Computed values

Within ωB97M-V/SMD//B3LYP-D4 with 12 explicit outer waters and a learned potential's vibrations, the aqueous conversion of [CoCl4(OH)]²⁻ (trigonal bipyramidal, quintet) to [CoCl4(OH)(H2O)]²⁻ (octahedral, quintet) (water in the balanced reaction taken as liquid) (remark: not checked against measurements; unsure by about 10 kJ/mol) is found to have a ΔG° at 25 °C of 20.0 kJ mol⁻¹. CH3Cl* → CH3* + Cl* on the Si/Ti-terminated C54-TiSi2(131) surface (lattice parameters a < b < c) was studied in optB88-vdW//rev-vdW-DF2 (remark: not checked against measurements), where its ΔE of reaction with adsorbates at infinite separation equals -1.84 eV.